Hf2MoWO10 [Pm] | MACE-MPA-0 (machine-learned potential) (remark: doubtful: the cell and its end members may not have kept one structure) | energy of mixing from HfWO5 and HfMoO5 in the Pmc21 structure: 2.316 meV/atom